a 6-atom Co cluster on α-cristobalite SiO2(101) with 2.4 OSiMe3 and 2.4 OH per nm², unreacted with the surface by HSE06+D3(BJ)//r²SCAN+rVV10 (remark: the same calculation in r2SCAN+rVV10 missed its lab check; may include a change of the surface itself; an atom lies within the surface; a lower flat form between the capping groups may have been missed; rests on an intact structure that is metastable against reacting with the surface; the program warned about an electronic state; the flat form may be barely stable, or a saddle; the flat form isn't level) -> energy of the heaped or upright form relative to the flat-lying form -1.99 eV
H2 on Ru(10-15) precovered with 2.4 ethylbenzene molecules per nm², 1.69 nm² cell, PhEt: ethylbenzene by rev-vdW-DF2 (remark: an adsorbed state may be short-lived; it may split as it lands) -> q_Bader(ads) 0.00 e, work-function difference between the surface with and without the adsorbate 0.00 eV, largest harmonic frequency of the adsorbed species 4267 cm-1
Langmuir–Hinshelwood step H2* + Cl* → HCl* + H* on the (111) surface of Ir precovered with 7.8 Cl per nm², cell cross-section 1.03 nm^2 by optB88-vdW//rev-vdW-DF2 (remark: the same calculation in rev-vdW-DF2 missed its lab check on clean surfaces' barriers; the layer rearranges into a higher form than its reference, and a lower one may exist; the search may have missed a lower arrangement of the layer; it binds differently on the clean surface; the clean surface's value is doubtful) -> transition-state energy relative to that on the clean surface, both referenced to the gas phase 0.86 eV
wurtzite AlN in P63mc, O on N's site next to Si on Al's site, charge +1, spin 1/2, about Cs symmetry, nucleus: Si with 3 N at 1.78 Å, part of the defect and with the most spin by r²SCAN on HSE06 geometries (remark: this charge is never the stable one) -> Voronoi spin population of the atom 0.508 electrons
amorphous InGaZnO4 surface with OH at an areal density of 6.9 nm⁻², adsorbed product of the step O-H* + O-WF5* → (O)2WF4* + HF (earlier: WF6 binds at O-H and loses F as HF), coverage = 0.86/nm2 by r²SCAN on r²SCAN+rVV10 geometries (remark: one small patch, and a learned potential made the glass; the surface is metastable, as it has a lower form; the product may have lower forms) -> vacuum level (VL) shift due to the adsorbate, referenced to the adsorbate-free surface 0.44 eV
glassy WO3, reaction W-O + H2 → W-H + H-O of one molecule with one W-O bond, for one representative 2.02 Å W–O bond, attacked W coordinated by 5 O, leaving O by 2 W, W–O–W angle 170° by PBE0-D3(BJ) on r²SCAN+rVV10 geometries (remark: the same calculation in r2SCAN+rVV10 missed its lab check on reaction energies; a learned potential made the glass; other bonds change too; its cells are open ones, with large voids; the search is unsure in glasses with a metal; reducing the cations instead may be far more favourable; the attacked bond doesn't fully break) -> ΔrE relative to the infinitely separated molecule and glass, negative if exoergic 0.62 eV
amorphous InGaZnO_x (In/Ga/Zn molar ratio 3/2/1), O atom (of a hydroxyl; neighbours In at 2.15 Å (which has 6 O), In at 2.19 Å (5 O), Zn at 2.42 Å (5 O); H at 0.985 Å; 0.98 Å from the defect) at interstitial H (charge +1; as a hydroxyl; nearest metals In at 2.4 Å, In at 2.6 Å, Ga at 2.6 Å, Ga at 2.6 Å and Zn at 2.7 Å) by r²SCAN with a full core hole (remark: such values missed their lab check; a learned potential made the glass) -> chemical shift of the O K absorption edge onset vs. the same atom with the defect absent 1.48 eV, centre-of-gravity shift of the O K-edge absorption spectrum with respect to the same atom in the defect-free cell 0.55 eV
cubic Al8 As7 Sb1 in F-43m, calcium substitutional on aluminum (Ca_Al), ordered alloy, 16e Wyckoff site, 4-fold As coordination, average bond length 2.48 Å by r²SCAN with HSE06 band edges (remark: this method missed its lab check) -> highest stable charge state 0.00 e, lowest stable charge state q -1 e
amorphous In-Ga-Zn oxide (In:Ga:Zn = 3:1:1), O atom (neighbours In at 2.14 Å (which has 5 O), In at 2.32 Å (6 O), In at 2.34 Å (6 O), In at 2.41 Å (6 O)), defect-free, quenched sample 6, 1 eV broadening, energy scale calibrated to ZnO's measured peak by r²SCAN with half a core hole (remark: not checked against measurements; a learned potential made the glass) -> O K-edge XAS peak cross-section (1st of 2 peaks) 1.00 Mb, X-ray absorption cross-section σ at the 2nd of 2 O K-edge peaks 1.04 Mb
alpha-aluminum oxide, complex of a hafnium substitutional on aluminum and a germanium substitutional on aluminum (Hf_Al–Ge_Al), charge +1, spin 1/2, about C3 symmetry, nucleus: Al with 6 O at 1.81 to 2.03 Å, 3.77 Å from the atom with the most spin, mean of 3 alike by DD-PBE0 on HSE06 geometries (remark: this charge is never the stable one) -> aluminum-27 nuclear quadrupole coupling eQV_zz/h 3.71 MHz, Voronoi spin population of the atom 0.003 electrons
transition state for the insertion reaction GeH4 + SiHCl → GeH3SiH2Cl in the gas phase, along the singlet reaction coordinate by ωB97X-D3(BJ) -> Ge···H separation in the bond undergoing cleavage 1.81 angstrom, MBO(Ge–H) for the breaking bond 0.35, distance between the Ge and Si atoms of the bond being made 2.46 angstrom, Mayer bond index for the forming Ge-Si bond 0.70, distance between the Si and H atoms of the bond being made 1.68 angstrom, Mayer bond index for the forming Si-H bond 0.57
monoclinic hafnia in P21/c, interstitial nickel (Ni_i), μ_tot(q = -1) = 1 μB, μ_tot(q = -2) = 0 μB by DD-r²SCAN (remark: one charge is never the lowest (negative U); a lower electronic state was found; one vibration describes it poorly; the carrier changes its orbital on the way; such barriers missed their lab check, and real ones can be far lower) -> ΔEb for electron capture, q = -1 (classical, from potential energy curves along the configuration coordinate) 0.17 eV, Marcus-theory energy barrier to electron capture, initial charge -1 0.09 eV